{"compound": "HfPtSi", "space_group": "No. 62", "system": "Fe at the Si position, 1 in every 8 substituted", "method": "AM05", "remark": "doubtful: the moment doesn't fit the electron count, so bands are partly filled on this k-mesh", "total magnetic moment per cell [μ_B]": 1.809, "largest local spin magnetic moment μ_spin [μ_B]": 1.803}
{"compound": "MgHg2Zn3Te6", "space_group": "P3m1", "system": "In substituting for Hg (site 2 of 2), 1 in 8", "method": "r²SCAN", "remark": "doubtful", "substitutional energy [eV]": 0.21}
{"compound": "NiPt3(100) surface", "space_group": "No. 139", "system": "3.8 Å thick layer", "method": "PET-OMat-S (machine-learned potential)", "specific surface energy [J/m2]": 1.93}
{"compound": "Ca4O6Pd", "space_group": "No. 167", "system": "N at the O position, 1 in every 24 substituted", "method": "r²SCAN", "substitutional energy [eV]": 4.66}
{"compound": "AuZn2Zr(110) surface", "space_group": "No. 216", "system": "11.4 Å thick layer", "method": "r²SCAN", "electron work function [eV]": 4.31}
{"compound": "Cu4Pd7Ti(10-10) surface", "space_group": "No. 164", "system": "7.4 Å thick layer", "method": "PBEsol", "electron work function [eV]": 5.07}
{"compound": "MgPd3Sc2(10-10) surface", "space_group": "No. 164", "system": "7.9 Å thick layer", "method": "PBEsol", "theoretical Eg [eV]": 0.00}
{"compound": "InPd2SiSr(100) surface", "space_group": "No. 129", "system": "6.5 Å thick layer", "method": "r2SCAN+SOC", "electron work function [eV]": 3.66}
{"compound": "GeNNiSr(100) surface", "space_group": "No. 129", "system": "5.6 Å thick layer", "method": "PBEsol", "specific surface energy [J/m2]": 1.30}
{"compound": "Al4GaInSe6", "space_group": "No. 8", "method": "r2SCAN+D3(BJ)", "hole effective mass mh* harmonically averaged over directions [m_e]": 0.430, "mixing energy relative to In5GaSe6 and Al5GaSe6 in the Cm structure [meV atom⁻¹]": -5.101}
{"compound": "HfPtSe2Te2", "space_group": "No. 164", "system": "neutral Se-on-Te antisite, 24-site supercell, all Δμ = 0 relative to the elemental phases", "method": "rVV10", "E_f [eV]": -0.79}
{"compound": "Ca3Sr4Zn2(010) surface", "space_group": "No. 12", "system": "6.3 Å thick layer", "method": "WC", "remark": "doubtful: it includes the strain energy of another functional's geometry", "specific surface energy [J/m2]": 0.69}
{"compound": "GaGeLaPd2", "space_group": "No. 129", "method": "PBEsol", "formation energy [eV atom⁻¹]": -0.88}
{"compound": "AgGaV", "space_group": "No. 129", "method": "GAM", "density of electronic states g(E) within roughly 0.4 eV on either side of the Fermi level [states/eV per atom]": 0.515}
{"compound": "CaGa6Ni4", "space_group": "No. 187", "method": "PBEsol+DMFT", "largest screened d-shell local moment in the paramagnetic phase [μ_B]": 0.049, "largest instantaneous d-shell moment m_inst [μ_B]": 0.977, "m*/m_band": 1.181}
{"compound": "Sc2SeTe", "space_group": "No. 187", "method": "PBEsol", "density of electronic states g(E) within roughly 0.2 eV on either side of the Fermi level [states/eV per atom]": 0.704, "⟨vF⟩ [10⁵ m/s]": 3.052, "Voigt–Reuss–Hill shear modulus [GPa]": 44.95, "E_VRH [GPa]": 113.4, "elastic constant C11 [GPa]": 115.8, "elastic constant C12 [GPa]": 40.27}
{"compound": "Pd5ScTe", "space_group": "No. 123", "system": "neutral vacant Sc site, 28-atom simulation cell", "method": "optB88-vdW", "density of electronic states g(E) within roughly 0.4 eV on either side of the Fermi level [states/eV per atom]": 0.379}
{"compound": "As4BrCa8ClI2", "space_group": "No. 10", "method": "LDA", "remark": "doubtful: it includes the strain energy of another functional's geometry", "mixing energy relative to Ca4As2BrI and Ca4As2ClI in the R-3m structure [meV atom⁻¹]": 1.502}
{"compound": "CaZnPb", "system": "(10-10) film, about 12 Å thick", "method": "r²SCAN", "density of electronic states g(E) within roughly 0.2 eV on either side of the Fermi level [states/eV per atom]": 0.401}
{"compound": "Ni3Si4Ti2", "space_group": "No. 64", "method": "PBEsol", "formation energy [eV atom⁻¹]": -0.79}
{"compound": "AlHf2N", "space_group": "No. 166", "method": "r²SCAN", "cell volume per atom [Å³ per atom]": 15.6}
{"compound": "Al3CoNb2(10-10) surface", "space_group": "No. 194", "system": "4.4 Å thick layer", "method": "r²SCAN", "avg. NN distance rNN [Å]": 2.498, "separation of the film's two opposite outermost atomic planes [Å]": 2.947, "shortest nearest-neighbor distance [Å]": 2.436}
{"compound": "Cu2Ni7(11-20) surface", "space_group": "No. 162", "system": "8.5 Å thick layer", "method": "PBEsol", "electron work function [eV]": 4.89}
{"compound": "HfS8Zr3", "space_group": "No. 166", "system": "sheet, 1 monolayer", "method": "TASK", "theoretical Eg [eV]": 2.00}